methylated amorphous SiO2 (a model of SiOCH), with 2.8 Si-CH3 and 1.4 OH per nm², bis(cyclopentadienyl)ruthenium adsorbed on a full inhibitor layer of (dimethylamino)trimethylsilane (bound by SiMe3(NMe2) + H* → SiC3H9* + C2H7N; 0.7 per nm²), 1.45 nm² cell by r2SCAN+rVV10 (remark: not checked against measurements; one patch of a glass that a learned potential made; the slab may have a lower form) => energy of molecular adsorption, with negative values meaning bound -0.61 eV